Computed values

[ωB97M-V/C-PCM//B3LYP-D4] SiF3-OSi(NH2)3 + OH⁻ reaction in water (Si–O cleavage, silicon oxynitride cluster model), with 3 extra explicit water molecules and 1 M etchant, via an associative route (remark: this method missed its lab check): complexation free energy at 25 °C (reactant complex minus separated reactants) = 39.9 kJ/mol, ΔG for forming the first intermediate, an adduct, from the separate reactants at 25 °C = 13.7 kJ/mol, relative free energy at 25 °C of the adduct formed as the second intermediate, with the sum of the isolated reactants set to zero = -69.8 kJ/mol, relative free energy ΔG of the adduct INT3 at 25 °C with the separated reactants as reference = -33.6 kJ/mol, Gibbs free energy of the fourth intermediate (adduct) relative to the separated reactants at 25 °C = -45.7 kJ/mol, relative free energy ΔG of the Si–O bond-breaking transition state TS5 at 25 °C (separated reactants taken as zero) = -8.2 kJ/mol
[DD-PBE0] O vacancy holding two H in amorphous In-Ga-Zn oxide (In:Ga:Zn = 3:2:1), site-averaged (remark: a learned potential made the glass; not checked against measurements; in r2SCAN it would probably ionise first at some sites; a larger cell would probably lower r2SCAN's barrier at some sites): lowest single-step barrier for H2 formation from two metal-bound H atoms in charge state 0 = 1.37 eV
[ωB97M-V/C-PCM//B3LYP-D4] reaction Si(OH)(NH2)2(OSiH3) + H2O → Si(OH)2(NH2)2 + SiH3(OH) in aqueous solution, non-ionized species at 1 mol·L⁻¹ in pure water, solvent not modeled explicitly (remark: checked against only a few measurements): ΔG at 25 °C = 6.8 kJ/mol
[binary-encounter-Bethe (BEB) theory on Hartree-Fock orbitals with an ωB97M-V threshold] gaseous InH(OH), name: hydrido(hydroxo)indium (remark: not checked against measurements): electron-impact total ionization cross section (TICS) at 10 eV = 0.272 Å², electron-impact total ionization cross section (TICS) at 12 eV = 0.562 Å², electron-impact total ionization cross section (TICS) at 15 eV = 1.29 Å², electron-impact total ionization cross section (TICS) at 20 eV = 2.57 Å², electron-impact total ionization cross section (TICS) at 30 eV = 4.23 Å², electron-impact total ionization cross section (TICS) at 50 eV = 5.83 Å²
[GGA-PBEsol] Al at the Σ13 (320)[001] symmetric tilt grain boundary in fcc Cu, one solute atom per 0.69 nm² (remark: only its sign in r2SCAN was checked against measurements): effect of solute on work of separation, per solute atom, Rice-Wang (positive = cohesion-enhancing, negative = embrittling), without solute rearrangement to other surface sites = 0.14 eV
[B2GP-PLYP-D3(BJ)//ωB97X-D3(BJ)] gas-phase dissociative electron attachment e⁻ + RuCpH → RuH⁻ + Cp (remark: not checked against measurements): E_th (thermochemical, 0 K) = 3.56 eV
[r²SCAN+rVV10//rev-vdW-DF2] Pt2Si (I4/mmm), (001) surface, outer planes as cut: Pt2/Si/Pt2/Si at depths of 0.0/1.5/3.0/4.5 Å, axes: 4.0 × 4.0 × 6.0 Å (remark: not checked against measurements): work function Φ = 5.63 eV [expt.: Pt2Si (I4/mmm): work function 5.6 eV (approximate mid-value of reported values)]
[optB88-vdW//rev-vdW-DF2] the reaction SiCl3I* → SiCl3* + I* on Si-terminated CoSi2(111) (remark: the same calculation in rev-vdW-DF2 missed its lab check): activation energy (E_a) relative to the adsorbed reactant state = 0.59 eV, E_a,app (from the gas-phase reactant) = -0.02 eV
[RPBE//r²SCAN+rVV10] HF-exposed a-HfO2 (initially 6.7 OH/nm²), HF uptake 5.0 nm⁻², surface unit cell of 1.20 nm² (remark: a rebuilt layer, which a real surface needn't reach; one patch of a glass that a learned potential made): change in vacuum level on surface modification, aligned to the potential in the slab interior = 0.57 eV
[rev-vdW-DF2] dissociation of adsorbed Al(C2H5)3Cl into adsorbed Al(C2H5)3 and Cl on the Al/Ir-terminated IrAl(110) surface: Al-Cl separation at the saddle point for the dissociating bond = 2.84 Å, transition-state imaginary-mode wavenumber with immobile slab atoms, sign dropped = 61 cm-1, net adsorbate charge at the transition state from Bader analysis = -0.07 e, ΔE_ZPE‡ for the forward reaction = 0.00 eV
[HSE06] V_In defect in the interface region of a-Al2O3 on a-In3GaZn2O8, depth in a-In3GaZn2O8 = 2.3 Å, relative to interface 1 (remark: one site in one model; shallow levels aren't counted; the defect moves or rebonds away from this site; includes a wider rearrangement of the stack): stable charge state at the a-In3GaZn2O8 VBM = 2 e, most stable charge state when E_F lies at the CBM of a-In3GaZn2O8 = -3 e
[transition-state theory on PBE0-D3(BJ)] the gas-phase reaction SeH(NEt2) → Se + HNEt2 (remark: not checked against measurements; the products need a change of spin): log10 of the high-pressure-limit rate constant in s⁻¹ at 200 °C = -1.4, log10 of the high-pressure-limit rate constant in s⁻¹ at 300 °C = 1.2, log10 of the high-pressure-limit rate constant in s⁻¹ at 400 °C = 3.0
[LAK] Ca3TlN (calcium thallium nitride) (Pm-3m), r2SCAN-relaxed structure: Sharvin conductance per unit area through the (001) plane = 0.331 ×10¹⁵ S/m², Sharvin conductance per unit area through the (110) plane = 0.430 ×10¹⁵ S/m², Sharvin conductance per unit area through the (111) plane = 0.496 ×10¹⁵ S/m²
[CCSD(T)//ωB97X-D3(BJ)] Cl⁻ formation from gaseous ZnCl(OSiH3) by electron-induced ion-pair dissociation, leaving Zn(OSiH3)⁺ (remark: not checked against measurements): E_th (thermochemical, 0 K) = 9.69 eV
[CCSD(T)//ωB97X-D3(BJ)] gaseous SbH2(SiH3), name: dihydrido(silyl)antimony (remark: not checked against measurements): VIE = 9.24 eV, IE_ad = 8.54 eV
[r²SCAN+rVV10] amorphous carbon-doped silicon oxide (SiCOH) with a methyl/Si molar ratio of one third (represented by Si30C10O55H30), reaction Si-CH3 + HCl → Si-Cl + CH4 of one molecule with one Si-CH3 bond, saddle-point configuration for scission of one 1.83 Å bond selected as typical, 3 O and 1 C on the attacked Si, 3 H and 1 Si on the outgoing C, whose other bonds start at 110°, 110° and 112° to it (remark: the glass is a bond-switching model): q_Bader(attacked Si) = 3.16 e, QTAIM charge of the leaving C atom = -0.57 e, AIM charge on the chlorine atom from the reactant molecule = -0.66 e, net Bader charge on the transferring H = 0.16 e